crystal	functional	remark	formation energy [eV]
fourfold N beside Nb and Si in HfO2 at Δμ(O) = −3 eV	VASP (PBEsol, Makov-Payne)	Fermi level 2 eV below the conduction edge	1.36